First-principles data

harmonic transition-state theory on rev-vdW-DF2 predicts that the reaction H2* → 2 H* on Si-terminated tetragonal MoSi2(112) (remark: this method missed its lab check on barriers) has a log10 of the forward rate constant in s⁻¹ at 200 °C of 3.1, a log10 of the forward rate constant in s⁻¹ at 300 °C of 4.2, a log10 of the forward rate constant in s⁻¹ at 400 °C of 4.9, a log10 of the site-normalized backward rate constant in s⁻¹ at unit coverages, 300 °C of -0.9 and a common logarithm of the reaction probability per molecule striking the surface from the gas at 300 °C of -7.2.

harmonic transition-state theory on RPBE//rev-vdW-DF2 gives the dissociation of adsorbed C2H6 into adsorbed C2H5 and H on Ir(211) (remark: the reactant is unbound in this method, so this means little) a log10 of the forward rate constant in s⁻¹ at 200 °C of 9.7, a log10 of the forward rate constant in s⁻¹ at 300 °C of 10.1 and a log10 of the forward rate constant in s⁻¹ at 400 °C of 10.5.

harmonic transition-state theory on optB88-vdW//rev-vdW-DF2 predicts that *H2O + *Cl → *HCl + *OH on Mo(111) (remark: the same calculation in rev-vdW-DF2 missed its lab check on barriers; freeing the products takes more than this barrier; a lower minimum lies just before the saddle; only an estimate, as no saddle converged; a reactant or product has no intact minimum) has a log10 of the forward rate constant in site⁻¹ s⁻¹ at 200 °C and unit coverages of -0.3, a log10 of the forward rate constant in site⁻¹ s⁻¹ at 300 °C and unit coverages of 2.2 and a log10 of the forward rate constant in site⁻¹ s⁻¹ at 400 °C and unit coverages of 3.9.

harmonic transition-state theory on RPBE//rev-vdW-DF2 gives the reaction Al(CH3CH(CH2)CH3)2* + ScCp2Cl* → Al(CH3CH(CH2)CH3)2Cl* + ScCp2* on Al/Sc-terminated Al3Sc(111) a log10 of the forward rate constant in site⁻¹ s⁻¹ at 200 °C and unit coverages of 2.2, a log10 of the forward rate constant in site⁻¹ s⁻¹ at 300 °C and unit coverages of 4.0, a log10 of the forward rate constant in site⁻¹ s⁻¹ at 400 °C and unit coverages of 5.3 and a log10 of the site-normalized backward rate constant in s⁻¹ at unit coverages, 300 °C of 9.7.

harmonic transition-state theory on r²SCAN+rVV10//rev-vdW-DF2 predicts that the reaction SiHCl3* → SiCl3* + H* on Rh(111) (remark: the same calculation in rev-vdW-DF2 missed its lab check on barriers; it probably has a faster way to split; no saddle, as the path falls straight to the products; the slab's lower magnetic state isn't used) has a log10 of the forward rate constant in s⁻¹ at 200 °C of 10.5, a log10 of the forward rate constant in s⁻¹ at 300 °C of 10.8, a log10 of the forward rate constant in s⁻¹ at 400 °C of 11.0, a log10 of the site-normalized backward rate constant in s⁻¹ at unit coverages, 300 °C of -6.1 and a common logarithm of the reaction probability per molecule striking the surface from the gas at 300 °C of 0.0.

harmonic transition-state theory on rev-vdW-DF2 gives the reaction H2O* + O* → 2 OH* on Si-terminated PtSi(011) (axes b < a < c) (remark: this method missed its lab check on barriers; the surface itself rearranges) a log10 of the forward rate constant in site⁻¹ s⁻¹ at 200 °C and unit coverages of 12.8, a log10 of the forward rate constant in site⁻¹ s⁻¹ at 300 °C and unit coverages of 12.8 and a log10 of the forward rate constant in site⁻¹ s⁻¹ at 400 °C and unit coverages of 12.7.

harmonic transition-state theory on RPBE//rev-vdW-DF2 predicts that the reaction Al(CH3CH(CH2)CH3)Cl* → AlCl* + CH3CH(CH2)CH3* on Al-terminated θ-CuAl2(001) has a log10 of the forward rate constant in s⁻¹ at 200 °C of 6.6, a log10 of the forward rate constant in s⁻¹ at 300 °C of 7.7, a log10 of the forward rate constant in s⁻¹ at 400 °C of 8.5 and a log10 of the site-normalized backward rate constant in s⁻¹ at unit coverages, 300 °C of 10.3.

harmonic transition-state theory on rev-vdW-DF2 gives the reaction Ru(cymene)(chd)* → Ru(cyclo[CH2CHCHCHCHCH])(cymene)* + H* on Ru(0001) (chd: 1,3-cyclohexadiene, cymene: p-cymene) (remark: this method missed its lab check on barriers) a log10 of the forward rate constant in s⁻¹ at 200 °C of 5.8, a log10 of the forward rate constant in s⁻¹ at 300 °C of 7.2, a log10 of the forward rate constant in s⁻¹ at 400 °C of 8.1, a log10 of the site-normalized backward rate constant in s⁻¹ at unit coverages, 300 °C of -16.7 and a common logarithm of the reaction probability per molecule striking the surface from the gas at 300 °C of 0.0.

harmonic transition-state theory on r²SCAN+rVV10//rev-vdW-DF2 gives the surface reaction Mo(HCl)N(ads) → MoN(ads) + HCl(ads) on Mo/N-terminated β-Mo2N(001) (remark: the same calculation in rev-vdW-DF2 missed its lab check on barriers) a log10 of the forward rate constant in s⁻¹ at 200 °C of 8.3, a log10 of the forward rate constant in s⁻¹ at 300 °C of 9.1, a log10 of the forward rate constant in s⁻¹ at 400 °C of 9.6 and a log10 of the site-normalized backward rate constant in s⁻¹ at unit coverages, 300 °C of 11.4.

harmonic transition-state theory on optB88-vdW//rev-vdW-DF2 gives the decomposition of chemisorbed or physisorbed CH3N to surface-bound CH2N and H on Al/Co-terminated CoAl(110) (remark: the same calculation in rev-vdW-DF2 missed its lab check on barriers) a log10 of the forward rate constant in s⁻¹ at 200 °C of 8.8, a log10 of the forward rate constant in s⁻¹ at 300 °C of 9.4, a log10 of the forward rate constant in s⁻¹ at 400 °C of 9.9 and a log10 of the site-normalized backward rate constant in s⁻¹ at unit coverages, 300 °C of 5.4.

harmonic transition-state theory on r²SCAN+rVV10//rev-vdW-DF2 predicts that dissociation of adsorbed MoO(OH) into MoO2* and H* on Si-terminated Mo5Si3(110) (remark: the same calculation in rev-vdW-DF2 missed its lab check on barriers) has a log10 of the forward rate constant in s⁻¹ at 200 °C of 2.1, a log10 of the forward rate constant in s⁻¹ at 300 °C of 3.9, a log10 of the forward rate constant in s⁻¹ at 400 °C of 5.2 and a log10 of the site-normalized backward rate constant in s⁻¹ at unit coverages, 300 °C of 1.4.

harmonic transition-state theory on r²SCAN+rVV10//rev-vdW-DF2 gives the reaction Ti(Cp)* → Ti* + (Cp)* on Si-terminated C49-TiSi2(021) (axes a < c < b) (remark: the same calculation in rev-vdW-DF2 missed its lab check on barriers; no saddle, and the path may rise further) a log10 of the forward rate constant in s⁻¹ at 200 °C of -13.1, a log10 of the forward rate constant in s⁻¹ at 300 °C of -8.6, a log10 of the forward rate constant in s⁻¹ at 400 °C of -5.4 and a log10 of the site-normalized backward rate constant in s⁻¹ at unit coverages, 300 °C of 9.2.